Simulation summary

crystal & space group & system & experiment & method & remark & electron affinity [eV] \\
\hline
palladium platinum sulfide PdPtS$_2$ & No. 25 & (110) slab, 9.0 Å film & - & DFT-PBE & - & 5.20 \\
BaAg2SnS4 & I222 & (010) surface, 3.6 Å film & - & WC & - & 3.86 \\
WMo$_2$S$_3$Se$_3$ & No. 8 & two-dimensional crystal, 1 layer & - & PBE+D3(BJ) & doubtful & 3.50 \\
hafnium tin oxide HfSnO$_4$ & No. 12 & (100) slab, 10.5 Å film & - & r2SCAN+rVV10 & - & 4.17 \\
Pb3Sn2SSe4 & R3m & (11-20) surface, 4.2 Å film & - & DFT-PBEsol & - & 3.39 \\
cadmium zinc telluride CdZnTe$_2$ & No. 156 & (11$\bar{2}$0) slab, 11.3 Å film & - & WC & - & 3.75 \\
beta-trisilicon tetranitride (0001) surface & - & 7.3 Å film & Si3N4 (amorphous): electron affinity 2.1 eV & WC & - & 3.95 \\
Ga$_2$Al$_2$PN$_3$ (110) surface & No. 42 & 7.2 Å film & - & HSE06@PBE & - & 3.68 \\
Zn5S3Te2 & C2 & (100) surface, 13.4 Å film & - & DFT-PBE & - & 3.90 \\
anatase hafnium(IV) oxide (001) surface & - & 13.2 Å film & HfO2 (phase not stated): electron affinity 2.7 eV & DFT-PBEsol & - & 2.50 \\
wurtzite copper monochloride (11$\bar{2}$0) surface & - & 7.4 Å film & - & hybrid DFT (HSE06) & - & 3.50 \\
Mg$_3$HgSTe$_3$ (11$\bar{2}$0) surface & No. 156 & 4.5 Å film & - & DFT-PBEsol & - & 3.28 \\